{"compound": "layered hexagonal (held flat) GaN with Ca on 16.7% of the cation sites and Hf on 16.7% of the cation sites", "system": "clamped to the wurtzite phase's (0001) plane at +2% biaxial strain, one quasi-random Ga32Ca8Hf8N48 cell", "method": "HSE06 on r2SCAN+rVV10 geometries", "remark": "not checked against measurements", "ΔE_v (E_v minus that of the wurtzite film, anion-referenced) [eV]": 0.21, "conduction-band minimum (CBM) position vs. that of the WZ film, with energies lined up at the anions [eV]": 0.31}
{"compound": "ZnO in the flat-layer P6_3/mmc-type hexagonal structure (planarity imposed), 8.33% of cation sites occupied by Be", "system": "on a wurtzite-phase (0001) template at -3% epitaxial strain, single quasirandom Zn44Be4O48 supercell", "method": "HSE06 on r2SCAN+rVV10 geometries", "remark": "not checked against measurements", "ΔE_v (E_v minus that of the wurtzite film, anion-referenced) [eV]": -0.16, "conduction-band minimum (CBM) position vs. that of the WZ film, with energies lined up at the anions [eV]": -0.27}
{"compound": "layered hexagonal AlN held planar, containing substitutional oxygen on 6.25% of anion sites compensated by vacancies on 2.08% of cation sites", "system": "clamped to the wurtzite phase's (0001) plane at +3% biaxial strain, Al47N45O3 cell", "method": "HSE06 on r2SCAN+rVV10 geometries", "remark": "not checked against measurements", "ΔE_v (E_v minus that of the wurtzite film, anion-referenced) [eV]": 0.34, "conduction-band minimum (CBM) position vs. that of the WZ film, with energies lined up at the anions [eV]": 0.92}
{"compound": "layered hexagonal (held flat) AlN with Ca on 16.7% of the cation sites and Si on 16.7% of the cation sites", "system": "clamped to the wurtzite phase's (0001) plane at -1% biaxial strain, one quasi-random Al32Ca8Si8N48 cell", "method": "HSE06 on r2SCAN+rVV10 geometries", "remark": "not checked against measurements", "ΔE_v (E_v minus that of the wurtzite film, anion-referenced) [eV]": -0.08, "conduction-band minimum (CBM) position vs. that of the WZ film, with energies lined up at the anions [eV]": -0.76}
{"compound": "ZnO in the flat-layer P6_3/mmc-type hexagonal structure (planarity imposed), 25% of cation sites occupied by Be", "system": "on a wurtzite-phase (0001) template at -2% epitaxial strain, single quasirandom Zn36Be12O48 supercell", "method": "HSE06 on r2SCAN+rVV10 geometries", "remark": "not checked against measurements", "ΔE_v (E_v minus that of the wurtzite film, anion-referenced) [eV]": -0.01, "conduction-band minimum (CBM) position vs. that of the WZ film, with energies lined up at the anions [eV]": -0.11}